Calculated properties

At the HSE06 on r2SCAN geometries level, an O atom (bonded to 1 In and 2 Ga; 2.86 Å from the defect) at interstitial H (charge +1; as a hydroxyl; nearest metals Ga at 2.3 Å, Ga at 2.5 Å, Ga at 2.5 Å, In at 2.6 Å and Zn at 3.0 Å) in In-Ga-Zn oxide (amorphous, 2:2:1 metal atomic ratio) (remark: such values missed their lab check; a learned potential made the glass) shows a ¹⁷O quadrupole coupling C_Q (eQV_zz/h) of 5.55 MHz. At the LAK on r2SCAN geometries level, an O atom (bonded to 3 In; 3.74 Å from the defect) at interstitial H (charge -1; as a hydroxyl; nearest metals In at 2.4 Å, In at 2.5 Å, In at 2.6 Å, In at 2.8 Å and In at 3.1 Å) in am-In2O3 (remark: such values missed their lab check; a learned potential made the glass; the structure isn't a minimum in HSE06; metals trap two of the electrons, and in HSE06 such forms are almost never as stable as charge +1; includes a lasting rearrangement of the glass) shows a ¹⁷O quadrupole coupling C_Q (eQV_zz/h) of 3.52 MHz. According to r2SCAN with semicore states, an O atom (bonded to 1 In, 1 Ga and 1 Zn at 1.82 to 2.08 Å) in amorphous InGaZnO4 cooled from the melt at 3 K/ps (quenched structure 8, no defects) (remark: such values missed their lab check; a learned potential made the glass) has a ¹⁷O quadrupole coupling C_Q (eQV_zz/h) of 5.58 MHz. According to r2SCAN with semicore states, an O atom (bonded to 3 Ga at 1.82 to 1.92 Å) in amorphous oxide of In and Ga in the atomic ratio 1:5 (quenched structure 1, no defects) (remark: such values missed their lab check; a learned potential made the glass) has a ¹⁷O quadrupole coupling C_Q (eQV_zz/h) of 5.58 MHz. According to LAK on r2SCAN geometries, an O atom (bonded to 2 In and 2 Zn; 2.41 Å from the defect) at interstitial H (charge -1; as H on metal; nearest metals Zn at 1.6 Å, Zn at 1.9 Å, Zn at 2.1 Å, Zn at 2.3 Å and Zn at 3.0 Å) in In-Ga-Zn oxide (amorphous, 2:1:3 metal atomic ratio) (remark: such values missed their lab check; a learned potential made the glass; usually not the lowest form at this charge; the sign means little, as η is near 1) has a ¹⁷O quadrupole coupling C_Q (eQV_zz/h) of -2.96 MHz. At the LAK on r2SCAN geometries level, an O atom (bonded to 3 Ga at 1.80 to 1.90 Å) in am-Ga2O3 (quenched structure 4, no defects) (remark: such values missed their lab check; a learned potential made the glass) shows a ¹⁷O quadrupole coupling C_Q (eQV_zz/h) of 4.45 MHz. According to HSE06 on r2SCAN geometries, an O atom (bonded to 2 Ga and 1 Zn; 2.97 Å from the defect) at an O vacancy holding one H (charge +1; as H on metal; the missing O was bonded to 1 Ga and 2 Zn; nearest metals Ga at 1.9 Å, Zn at 2.0 Å, Zn at 2.6 Å, Zn at 2.8 Å and Zn at 2.9 Å) in amorphous Ga-Zn oxide (Ga:Zn = 1:5) (remark: such values missed their lab check; a learned potential made the glass; includes a lasting rearrangement of the glass) has a ¹⁷O quadrupole coupling C_Q (eQV_zz/h) of 5.12 MHz. At the r²SCAN level, an O atom (bonded to 1 Ga and 2 Zn; 2.70 Å from the defect) at an O vacancy holding one H (charge +1; as H on metal; the missing O was bonded to 1 In, 1 Ga and 2 Zn; nearest metals Zn at 1.9 Å, In at 2.0 Å, Ga at 2.9 Å, Zn at 3.5 Å and Zn at 3.6 Å) in In-Ga-Zn oxide (amorphous, 5:1:6 metal atomic ratio) (remark: such values missed their lab check; a learned potential made the glass; includes a lasting rearrangement of the glass) shows a ¹⁷O quadrupole coupling C_Q (eQV_zz/h) of -3.68 MHz and an asymmetry parameter η of the electric field gradient tensor of 0.78. At the LAK on r2SCAN geometries level, an O atom (bonded to 1 Ga and 3 Zn; 3.64 Å from the defect) at an O vacancy (charge +2; the missing O was bonded to 2 Ga and 2 Zn; nearest metals Ga at 1.8 Å, Zn at 2.3 Å, Zn at 2.6 Å, Ga at 2.6 Å and Zn at 3.0 Å) in amorphous oxide of Ga and Zn in the atomic ratio 2:1 (remark: such values missed their lab check; a learned potential made the glass; includes a lasting rearrangement of the glass) shows a ¹⁷O quadrupole coupling C_Q (eQV_zz/h) of 3.96 MHz. At the LAK on r2SCAN geometries level, an O atom (bonded to 2 In and 2 Zn; 2.98 Å from the defect) at interstitial H (charge -1; as a hydroxyl; nearest metals Ga at 2.3 Å, In at 2.7 Å, In at 2.7 Å, Zn at 3.1 Å and In at 3.2 Å) in In-Ga-Zn oxide (amorphous, 3:1:2 metal atomic ratio) (remark: such values missed their lab check; a learned potential made the glass; metals trap two of the electrons, and in HSE06 such forms are almost never as stable as charge +1; includes a lasting rearrangement of the glass) shows a ¹⁷O quadrupole coupling C_Q (eQV_zz/h) of 2.79 MHz. At the HSE06 on r2SCAN geometries level, an O atom (bonded to 3 In and 1 Zn at 2.04 to 2.15 Å) in amorphous oxide of In and Zn in the atomic ratio 1:1 (quenched structure 1, no defects) (remark: such values missed their lab check; a learned potential made the glass) shows a ¹⁷O quadrupole coupling C_Q (eQV_zz/h) of 1.14 MHz. According to r²SCAN, an O atom (bonded to 1 Ga and 2 Zn; 3.06 Å from the defect) at an O vacancy holding one H (charge -1; as H on metal; the missing O was bonded to 4 Zn; nearest metals Zn at 1.5 Å, Zn at 1.7 Å, In at 2.1 Å, Zn at 2.7 Å and Zn at 3.3 Å) in amorphous In-Ga-Zn oxide (In:Ga:Zn = 1:1:4) (remark: such values missed their lab check; a learned potential made the glass; it may ionize in a larger cell; metals trap two of the electrons, and in HSE06 such forms are almost never as stable as charge +1) has a ¹⁷O quadrupole coupling C_Q (eQV_zz/h) of 5.07 MHz and an asymmetry parameter η of the electric field gradient tensor of 0.47.